We ran rev-vdW-DF2//r²SCAN+rVV10 on the reaction O-[C3H9Si]* + HfI4 → O-HfI3* + [C3H9Si]I at a full inhibitor layer of (dimethylamino)trimethylsilane (bound by SiMe3(NMe2) + H* → SiC3H9* + C2H7N; 2.8 per nm²), less one molecule per cell, on amorphous SiO₂ with 4.1 OH/nm² (simulation cell cross-section 1.45 nm²) (remark: not checked against measurements; one patch of a glass that a learned potential made; the slab has a lower form) and found that its reaction energy (from the separated reactants to the adsorbed products) is -0.09 eV and its reaction energy (from the separated reactants to the separated products) is -0.24 eV.